First-principles data

HfAgZn$_{2}$ (No. 225), in the unit cell of LaAgZn$_{2}$ by DFT-HSE06 => density of states within about 0.2 eV of the Fermi level 0.442 states/eV per atom, mean Fermi velocity 5.966 10⁵ m/s, shear modulus (Hill average) 11.68 GPa, Young's modulus (Hill average) 30.35 GPa, elastic constant C11 32.13 GPa, elastic constant C12 21.80 GPa
Pt$_{5}$ZnP (No. 123), 5 GPa by DFT-r2SCAN => density of states within about 0.2 eV of the Fermi level 0.411 states/eV per atom
MnCu$_{5}$As (No. 123) by r²SCAN+rVV10 => density of states within about 0.2 eV of the Fermi level 0.433 states/eV per atom, spin polarisation near the Fermi level -15.63 %, largest spin moment on one atom 4.068 μB
MoSi2-type Cr$_{2}$Al, [001] axis strained uniaxially by +1.5% by DFT-r2SCAN => density of states within about 0.2 eV of the Fermi level 0.777 states/eV per atom, mean Fermi velocity 3.064 10⁵ m/s, energy relative to the unstrained cell 2.055 meV/atom, uniaxial stress, positive in tension 3.545 GPa
NbIr$_{2}$ (No. 12), in the unit cell of CrIr$_{2}$ by DFT-r2SCAN => density of states within about 0.2 eV of the Fermi level 0.783 states/eV per atom, shear modulus (Hill average) 196.9 GPa, Young's modulus (Hill average) 527.2 GPa, Poisson's ratio (Hill average) 0.339, longitudinal speed of sound in a polycrystal 6.368 km/s, transverse speed of sound in a polycrystal 3.145 km/s
Ca$_{2}$ZrS$_{2}$Se$_{2}$ (No. 139), 1 GPa by DFT-PBEsol => density of states within about 0.2 eV of the Fermi level 0.119 states/eV per atom
Ti$_{2}$Mo$_{5}$Co (No. 47), [100] axis strained uniaxially by +1% by DFT-HSE06 => density of states within about 0.2 eV of the Fermi level 0.543 states/eV per atom, spin polarisation near the Fermi level 20.08 %, largest spin moment on one atom 1.804 μB
Y$_{3}$Ir$_{2}$AgIn$_{3}$ (No. 189) by HSE12s => density of states within about 0.2 eV of the Fermi level 0.495 states/eV per atom
Ti$_{3}$NbCu$_{3}$ (No. 160) by DFT-r2SCAN => density of states within about 0.2 eV of the Fermi level 1.000 states/eV per atom
WV2C (Cmcm) by WC => density of states within about 0.2 eV of the Fermi level 0.489 states/eV per atom
alpha-Sr$_{2}$VO$_{4}$, under biaxial strain of -1.5% in the (100) plane by DFT (LDA) => density of states within about 0.2 eV of the Fermi level 0.339 states/eV per atom, spin polarisation near the Fermi level 79.98 %, largest spin moment on one atom 0.651 μB
Ba$_{2}$SrAu (No. 59) by SG4 => density of states within about 0.2 eV of the Fermi level 1.167 states/eV per atom